{"compound": "HfHCl3", "space_group": "Ima2", "method": "r2SCAN+rVV10 shifted to the HSE06 gap", "refractive index at long wavelengths": 1.67, "electronic permittivity": 2.78, "refractive index at 589 nm": 1.70, "birefringence at long wavelengths": 0.134, "birefringence at 589 nm": 0.151, "Abbe number": 28}
{"compound": "AgMnIrCl6", "space_group": "P-31c", "method": "r2SCAN+U shifted to the HSE06 gap", "refractive index at long wavelengths": 2.04, "electronic permittivity": 4.17, "refractive index at 589 nm": 2.12, "birefringence at long wavelengths": 0.019, "birefringence at 589 nm": 0.018, "Abbe number": 17}
{"compound": "Tl2Sn2Si2O7", "space_group": "P-3m1", "method": "r2SCAN shifted to the HSE06 gap", "refractive index at long wavelengths": 2.08, "electronic permittivity": 4.35, "refractive index at 589 nm": 2.18, "birefringence at long wavelengths": 0.086, "birefringence at 589 nm": 0.116, "Abbe number": 16}
{"compound": "Ho2Te3", "space_group": "Fddd", "method": "r2SCAN+rVV10 shifted to the HSE06 gap", "refractive index at long wavelengths": 2.92, "electronic permittivity": 8.55, "refractive index at 589 nm": 3.72, "birefringence at long wavelengths": 0.010, "birefringence at 589 nm": 0.092, "onset of direct absorption at 1 per μm [eV]": 2.02}
{"compound": "LiNiOF2", "space_group": "P2_1/c", "method": "r2SCAN+U shifted to the HSE06 gap", "refractive index at long wavelengths": 1.63, "electronic permittivity": 2.66, "refractive index at 589 nm": 1.65, "birefringence at long wavelengths": 0.098, "birefringence at 589 nm": 0.108, "Abbe number": 43}
{"compound": "demicheleite-(Br) (BiSBr)", "method": "r2SCAN+rVV10 shifted to the HSE06 gap", "refractive index at long wavelengths": 2.80, "electronic permittivity": 7.82, "refractive index at 589 nm": 3.06, "birefringence at long wavelengths": 0.248, "birefringence at 589 nm": 0.320, "Abbe number": 8.2}
{"compound": "LaBSe3", "space_group": "Pna2_1", "method": "r2SCAN shifted to the HSE06 gap", "refractive index at long wavelengths": 2.60, "electronic permittivity": 6.74, "refractive index at 589 nm": 2.81, "birefringence at long wavelengths": 0.116, "birefringence at 589 nm": 0.138, "Abbe number": 8.8}
{"compound": "Sr2AgCuS2F2", "space_group": "P-4m2", "method": "r2SCAN shifted to the HSE06 gap", "refractive index at long wavelengths": 2.19, "electronic permittivity": 4.78, "refractive index at 589 nm": 2.30, "birefringence at long wavelengths": 0.054, "birefringence at 589 nm": 0.090, "onset of direct absorption at 1 per μm [eV]": 2.52}
{"compound": "Cs2Rb3TlBr6", "space_group": "C2/m", "method": "r2SCAN+rVV10 shifted to the HSE06 gap", "refractive index at long wavelengths": 1.70, "electronic permittivity": 2.88, "refractive index at 589 nm": 1.73, "birefringence at long wavelengths": 0.007, "birefringence at 589 nm": 0.008, "Abbe number": 28}
{"compound": "Cs2U3TaO12", "space_group": "C2/m", "method": "r2SCAN+U shifted to the HSE06 gap", "refractive index at long wavelengths": 1.99, "electronic permittivity": 3.95, "refractive index at 589 nm": 2.05, "birefringence at long wavelengths": 0.017, "birefringence at 589 nm": 0.014, "Abbe number": 22}
{"compound": "Fr2NaDyBr6", "space_group": "Fm-3m", "method": "r2SCAN+rVV10 shifted to the HSE06 gap", "remark": "4f levels left out", "refractive index at long wavelengths": 1.78, "electronic permittivity": 3.17, "refractive index at 589 nm": 1.81, "Abbe number": 34, "onset of direct absorption at 1 per μm [eV]": 5.72, "computed onset above band gap [eV]": 0.16}
{"compound": "RbKAgAs", "space_group": "P2_1/m", "method": "r2SCAN+rVV10 shifted to the HSE06 gap", "refractive index at long wavelengths": 2.56, "electronic permittivity": 6.54, "refractive index at 589 nm": 3.20, "birefringence at long wavelengths": 0.408, "birefringence at 589 nm": 0.989, "onset of direct absorption at 1 per μm [eV]": 2.15}
{"compound": "C20H14N4", "space_group": "P-1", "method": "r2SCAN+rVV10 shifted to the HSE06 gap", "refractive index at long wavelengths": 1.94, "electronic permittivity": 3.78, "refractive index at 589 nm": 2.09, "birefringence at long wavelengths": 0.471, "birefringence at 589 nm": 0.630, "Abbe number": 4.8}
{"compound": "BiGaTe", "space_group": "Cm", "method": "r2SCAN shifted to the HSE06 gap + SOC", "refractive index at long wavelengths": 3.37, "electronic permittivity": 11.4, "refractive index at 589 nm": 3.77, "birefringence at long wavelengths": 0.500, "birefringence at 589 nm": 0.142, "onset of direct absorption at 1 per μm [eV]": 0.91}
{"compound": "Li3YSc2Se6", "space_group": "C2/m", "method": "r2SCAN shifted to the HSE06 gap", "refractive index at long wavelengths": 2.56, "electronic permittivity": 6.53, "refractive index at 589 nm": 2.78, "birefringence at long wavelengths": 0.147, "birefringence at 589 nm": 0.225, "onset of direct absorption at 1 per μm [eV]": 3.05}
{"compound": "BeGeBr4", "space_group": "Cmcm", "method": "r2SCAN+rVV10 shifted to the HSE06 gap", "refractive index at long wavelengths": 2.08, "electronic permittivity": 4.31, "refractive index at 589 nm": 2.17, "birefringence at long wavelengths": 0.176, "birefringence at 589 nm": 0.238, "Abbe number": 15}
{"compound": "Fr2AgAmBr6", "space_group": "Fm-3m", "method": "r2SCAN+rVV10 shifted to the HSE06 gap", "refractive index at long wavelengths": 1.90, "electronic permittivity": 3.61, "refractive index at 589 nm": 2.16, "onset of direct absorption at 1 per μm [eV]": 2.06, "computed onset above band gap [eV]": 0.06, "onset of direct absorption at 10 per μm [eV]": 2.95}
{"compound": "GdInTeO6", "space_group": "P312", "method": "r2SCAN shifted to the HSE06 gap", "refractive index at long wavelengths": 1.89, "electronic permittivity": 3.58, "refractive index at 589 nm": 1.92, "birefringence at long wavelengths": 0.042, "birefringence at 589 nm": 0.043, "Abbe number": 43}
{"compound": "AuSbSe", "space_group": "Pca2_1", "method": "r2SCAN+rVV10 shifted to the HSE06 gap", "refractive index at long wavelengths": 4.16, "electronic permittivity": 17.3, "refractive index at 589 nm": 4.53, "birefringence at long wavelengths": 0.847, "birefringence at 589 nm": 1.985, "onset of direct absorption at 1 per μm [eV]": 0.90}
{"compound": "1:2 ordered perovskite Sr3NiTa2O9", "method": "r2SCAN+U shifted to the HSE06 gap", "refractive index at long wavelengths": 2.03, "electronic permittivity": 4.11, "refractive index at 589 nm": 2.07, "birefringence at long wavelengths": 0.013, "birefringence at 589 nm": 0.014, "Abbe number": 35}
{"compound": "Tl2PbP2O7", "space_group": "R32", "method": "r2SCAN shifted to the HSE06 gap", "refractive index at long wavelengths": 1.93, "electronic permittivity": 3.72, "refractive index at 589 nm": 1.98, "birefringence at long wavelengths": 0.081, "birefringence at 589 nm": 0.095, "Abbe number": 25}
{"compound": "Na3Nd2PmTe6", "space_group": "C2/m", "method": "r2SCAN+rVV10 shifted to the HSE06 gap", "refractive index at long wavelengths": 2.65, "electronic permittivity": 7.03, "refractive index at 589 nm": 3.05, "birefringence at long wavelengths": 0.173, "birefringence at 589 nm": 0.326, "onset of direct absorption at 1 per μm [eV]": 2.67}
{"compound": "KZnMnCl5", "space_group": "C2/c", "method": "r2SCAN+U+rVV10 shifted to the HSE06 gap", "refractive index at long wavelengths": 1.72, "electronic permittivity": 2.96, "refractive index at 589 nm": 1.75, "birefringence at long wavelengths": 0.027, "birefringence at 589 nm": 0.030, "Abbe number": 40}
{"compound": "natrotantite (Na2Ta4O11)", "method": "r2SCAN shifted to the HSE06 gap", "refractive index at long wavelengths": 2.09, "electronic permittivity": 4.37, "refractive index at 589 nm": 2.14, "birefringence at long wavelengths": 0.072, "birefringence at 589 nm": 0.083, "Abbe number": 28}